TiRh [Cmmm, orthorhombic]
functional: TPSS
ΔH_f: -0.74 eV atom⁻¹
experiment: TiRh (phase not stated): formation enthalpy -143 kJ/mol (calorimetry at 1400 K, high-temperature mixing calorimetry)

CuAgB2S2Se2 [C2, monoclinic], +1.6% biaxial strain in the (010) plane
functional: HISS
calculated minimum direct band gap: 3.181 eV

Hf2VPt [P4/mmm, tetragonal]
functional: HSE06
DOS within ~0.2 eV of E_F: 0.806 states/eV per atom
⟨v_F⟩: 4.657 10⁵ m/s

Nb5Mo3 [P4/mmm, tetragonal], at 3 GPa
functional: HSE06
calculated energy gap: 0.00 eV

SrMgAgSn2 [I-4m2, tetragonal], +1.5% uniaxial strain along [001]
functional: HSE06
calculated energy gap: 0.00 eV

Sr2ZnGa3 [Cm, monoclinic]
functional: r2SCAN
ΔH_f: -0.50 eV atom⁻¹

Ti2PdSb3 [P-4m2, tetragonal]
functional: vdW-DF3-opt2
cell volume per atom: 20.2 Å^3/atom

ScZn2Ga [P4/mmm, tetragonal]
functional: optB86b-vdW
DOS within ~0.2 eV of E_F: 0.585 states/eV per atom
⟨v_F⟩: 5.686 10⁵ m/s